Computed values

PdIn₂(100) surface in No. 70 (film thickness 8.2 Å) was studied in vdW-DF-cx (remark: doubtful: it includes the strain energy of another functional's geometry), where its E_surf equals 1.02 J m⁻².
LaZr₂Sn(001) surface in No. 63 (film thickness 6.6 Å) was studied in HISS (remark: doubtful: it includes the strain energy of another functional's geometry), where its E_surf equals 1.52 J m⁻².
Within PBEsol, Co₂AgAl₄(112̄0) surface in No. 160 (film thickness 7.0 Å) is found to have an E_surf of 1.51 J m⁻².
Within optB88-vdW, HfZr₄Zn(110) surface in No. 123 (film thickness 4.4 Å) (remark: doubtful: it includes the strain energy of another functional's geometry) is found to have an E_surf of 1.55 J m⁻².
The (110) surface of Ag4SnSb in P4/mmm (10.5 Å film) was studied in PBEsol, where its E_surf equals 0.47 J m⁻².
The (010) surface of IrRhAl4 in C2/m (5.4 Å film) was studied in r²SCAN+SOC (remark: doubtful: it includes the strain energy of another functional's geometry), where its E_surf equals 2.36 J m⁻².
hcp calcium metal(0001) surface (film thickness 12.8 Å) was studied in r²SCAN+D4 (remark: doubtful: it includes the strain energy of another functional's geometry), where its E_surf equals 0.52 J m⁻².
barium fluosilicate(112̄0) surface in No. 166 (film thickness 14.4 Å) was studied in r2SCAN, where its E_surf equals 0.33 J m⁻².
Within SevenNet-0 (machine-learned potential), FePt₂Zn(110) surface in No. 123 (film thickness 9.8 Å) is found to have an E_surf of 0.99 J m⁻².
Within r2SCAN, BaZnGa(112̄0) surface in No. 194 (film thickness 4.4 Å) is found to have an E_surf of 0.68 J m⁻².
Ta₂NbAsP₂(110) surface in No. 38 (film thickness 9.5 Å) was studied in HSE06 (remark: doubtful: it includes the strain energy of another functional's geometry), where its E_surf equals 2.95 J m⁻².
Within HISS, CaMg₄La₅(110) surface in No. 123 (film thickness 8.3 Å) (remark: doubtful: it includes the strain energy of another functional's geometry) is found to have an E_surf of 0.79 J m⁻².
Within r2SCAN, CsAlTe₂(101) surface in No. 140 (film thickness 13.9 Å) is found to have an E_surf of 0.24 J m⁻².
Within r2SCAN, Sn₅HgSe₆(010) surface in No. 12 (film thickness 6.3 Å) (remark: doubtful: it includes the strain energy of another functional's geometry) is found to have an E_surf of 0.45 J m⁻².
Within PBEsol, PtAs(101̄0) surface in No. 194 (film thickness 13.4 Å) is found to have an E_surf of 0.71 J m⁻².
The (100) surface of IrB2 in Pmmn (7.8 Å film) was studied in PET-OMat-S (machine-learned potential), where its E_surf equals 1.75 J m⁻².
BaAl₂Te₄(100) surface in No. 125 (film thickness 8.4 Å) was studied in LDA (remark: doubtful: it includes the strain energy of another functional's geometry), where its E_surf equals 0.30 J m⁻².
Within LDA, TiV₂C₂(010) surface in No. 71 (film thickness 8.0 Å) (remark: doubtful: it includes the strain energy of another functional's geometry) is found to have an E_surf of 2.71 J m⁻².
Within r2SCAN, the (110) surface of MnRhNiGa in F-43m (4.2 Å film) is found to have an E_surf of 1.75 J m⁻².
Within r²SCAN+rVV10, MgLaPdAg(112̄0) surface in No. 160 (film thickness 4.6 Å) (remark: doubtful: it includes the strain energy of another functional's geometry) is found to have an E_surf of 1.09 J m⁻².
The (100) surface of W7Mo5 in C2/m (13.3 Å film) was studied in PET-OMat-S (machine-learned potential), where its E_surf equals 2.99 J m⁻².
Within r2SCAN, BaZn₂InSn(100) surface in No. 129 (film thickness 4.6 Å) is found to have an E_surf of 0.74 J m⁻².
Within PET-OMAD-S (machine-learned potential), Y₄Ag₂InGa(112̄0) surface in No. 166 (film thickness 7.7 Å) is found to have an E_surf of 0.98 J m⁻².
Within PBEsol, the (110) surface of Mg3BN3 in P4/mmm (8.7 Å film) is found to have an E_surf of 0.80 J m⁻².
Within mBEEF, PdCu₄(010) surface in No. 12 (film thickness 7.3 Å) (remark: doubtful: it includes the strain energy of another functional's geometry) is found to have an E_surf of 1.41 J m⁻².
Within HSE06, La₅YAg₄(101) surface in No. 123 (film thickness 11.0 Å) (remark: doubtful: it includes the strain energy of another functional's geometry) is found to have an E_surf of 0.96 J m⁻².
Within vdW-DF3-opt1, the (101) surface of YHf2Rh3 in P4/mmm (9.2 Å film) (remark: doubtful: it includes the strain energy of another functional's geometry) is found to have an E_surf of 2.13 J m⁻².
silver tetrathioarsenate(100) surface in No. 121 (film thickness 8.4 Å) was studied in HSE06, where its E_surf equals 0.30 J m⁻².
Within HSE06, CsAu₂P(010) surface in No. 63 (film thickness 21.6 Å) is found to have an E_surf of 0.15 J m⁻².
Within mBEEF, dimagnesium tricarbide(100) surface in No. 12 (film thickness 9.3 Å) is found to have an E_surf of 1.65 J m⁻².
The (101) surface of Sc5RhGa4 in P4/mmm (12.9 Å film) was studied in HSE06 (remark: doubtful: it includes the strain energy of another functional's geometry), where its E_surf equals 1.49 J m⁻².
Cu₃In(100) surface in No. 139 (film thickness 7.6 Å) was studied in r2SCAN, where its E_surf equals 1.32 J m⁻².